Computed values

DFT-PBEsol predicts that orthorhombic RuGe2 (space group Pnnm) (at the lattice parameters of PtGe2) has a lowest optical-branch frequency at the BZ center (negative for an imaginary mode) of 40.43 cm^-1.
DFT-r2SCAN gives rhombohedral ordered SrS0.5Se0.5 (space group R3m) a lowest optical-branch frequency at the BZ center (negative for an imaginary mode) of 93.56 cm^-1, an isotropic average of the lattice thermal conductivity tensor at room temperature of 4.737 W/m-K, a phonon thermal conductivity κph in the plane normal to c at room temperature of 5.029 W/m-K, a c-axis lattice thermal conductivity at room temperature of 4.152 W/m-K and a directionally averaged lattice thermal conductivity at room temperature without isotope scattering of 4.820 W/m-K.
PET-OMAD-S (machine-learned potential) gives tetragonal Ni2YSi2 (space group I4/mmm) a lowest optical-branch frequency at the BZ center (negative for an imaginary mode) of 129.9 cm^-1.
DFT-PBEsol predicts that tetragonal Ga6P2As3Sb (space group P-4m2) (+3% equibiaxial strain in (001)) has a lowest optical-branch frequency at the BZ center (negative for an imaginary mode) of 47.93 cm^-1.
Stillinger-Weber (force field) predicts that orthorhombic Hg2Cd5S6Se (space group Imm2) (under uniaxial strain of +2% in the [100] direction) has a lowest optical-branch frequency at the BZ center (negative for an imaginary mode) of 40.01 cm^-1.
PET-OMat-S (machine-learned potential) gives AlB2-type NbB2 (space group P6/mmm) a lowest optical-branch frequency at the BZ center (negative for an imaginary mode) of 406.4 cm^-1.
rVV10 gives trigonal Zr3SSe5 (space group P3m1) a lowest optical-branch frequency at the BZ center (negative for an imaginary mode) of 21.42 cm^-1.
DFT-r2SCAN gives 2H beta-CuCNS (-0.5% equibiaxial strain in (10-10)) a lowest optical-branch frequency at the BZ center (negative for an imaginary mode) of 23.29 cm^-1, a one-third of the trace of the high-frequency dielectric tensor of 4.597 and a n∞ (orientational average) of 2.144.
DFT-HSE06 gives NiWO4 (space group P2/c) (+1.5% biaxial strain in the (010) plane) (remark: not the ground state) a lowest optical-branch frequency at the BZ center (negative for an imaginary mode) of 91.09 cm^-1.
DFT-PBEsol gives monoclinic ZrYBa2O6 (space group C2/m) (+2.4% biaxial strain in (001), no Poisson relaxation) a lowest optical-branch frequency at the BZ center (negative for an imaginary mode) of 27.50 cm^-1.
DFT-HSE06 gives Zr4GeSi (space group I422) (-3% biaxial strain in the (100) plane) a lowest optical-branch frequency at the BZ center (negative for an imaginary mode) of 139.2 cm^-1.
DFT-r2SCAN predicts that tetragonal Mg2AgBO4 (space group I-42m) has a lowest optical-branch frequency at the BZ center (negative for an imaginary mode) of 121.7 cm^-1.
DFT-r2SCAN gives tetragonal WGe2 (space group I4/mmm) (under uniaxial strain of +0.75% in the [100] direction) a lowest optical-branch frequency at the BZ center (negative for an imaginary mode) of 165.0 cm^-1.
DFT-r2SCAN predicts that tetragonal In2MgGeN4 (space group I-42m) (at the lattice parameters of MgIn2SnN4) has a lowest optical-branch frequency at the BZ center (negative for an imaginary mode) of 134.7 cm^-1.
PET-OMat-S (machine-learned potential) gives trigonal Ga2YLaGe2 (space group P-3m1) (remark: doubtful: this method may have relaxed the cell to another structure than the given one) a lowest optical-branch frequency at the BZ center (negative for an imaginary mode) of 95.30 cm^-1.
DFT-PBEsol gives Ca2InPN4 (space group Pmn21) a lowest optical-branch frequency at the BZ center (negative for an imaginary mode) of 76.97 cm^-1.